Calculated properties

Within r2SCAN, a Σ27(552) grain boundary in Mo, second form is found to have a GB expansion eGB of 0.299 Å and a RA product of 0.853 fΩ m².